Computed values

crystal & system & functional & remark & result \\
\hline
a-InGaZnO (In:Ga:Zn = 4:2:3) & O atom (bonded to 3 In and 1 Zn; 3.50 Å from the defect) at an O vacancy holding one H (charge -1; as H on metal; the missing O was bonded to 3 In and 1 Zn; nearest metals In at 2.0 Å, In at 2.0 Å, Zn at 2.3 Å, In at 2.7 Å and Zn at 3.2 Å) & LAK on r²SCAN geometries & such values missed their lab check; a learned potential made the glass; it may ionize in a larger cell; metals trap two of the electrons, and in HSE06 such forms are almost never as stable as charge +1 & quadrupole coupling C_Q of ¹⁷O 2.07 MHz \\
AlH3(N(CH3)3) adsorbed on Al-terminated Al3Ta(110) precovered with 5.7 I per nm² & 1.4 nm² cell & rev-vdW-DF2 & the layer rearranges into a higher form than its reference, and a lower one may exist; an adsorbed state may be short-lived & net Bader charge on the adsorbate -0.03 e; work function change on adsorption -0.89 eV; highest harmonic wavenumber of the adsorbate 3061 cm-1 \\
a-La2Si2O7 & reaction La-O + NH3 → La-NH2 + H-O of one molecule with one La-O bond, at one 2.43 Å bond picked as typical, with the attacked La bonded to 8 O, and the leaving O to 1 Si and 2 La at angles of 108° and 157° to the bond & PBE0-D3(BJ) on r²SCAN+rVV10 geometries & the same calculation in r2SCAN+rVV10 missed its lab check on reaction energies; a learned potential made the glass; other bonds change too; the search is unsure in glasses with a metal; includes a lasting rearrangement of the glass & reaction energy (from the free gas and the empty glass, negative if favourable) 0.98 eV \\
MgZnO2 (Pmc21) with Ce on 6.25% of the Mg sites (1.3×10²¹ cm⁻³) & ordered alloy, periodic array of neutral dopants, at the undoped r2SCAN lattice, no spin-orbit coupling & LAK on r²SCAN geometries & not checked against measurements & mean energy of the lowest majority-spin Ce f level in the conduction band (above the valence band edge) 3.25 eV; bottom of the lowest majority-spin Ce f level in the conduction band (above the valence band edge) 3.25 eV; top of the lowest majority-spin Ce f level in the conduction band (above the valence band edge) 3.25 eV; filling of the lowest majority-spin Ce f level in the conduction band 100 %; share on Ce of the lowest majority-spin Ce f level in the conduction band 99 % \\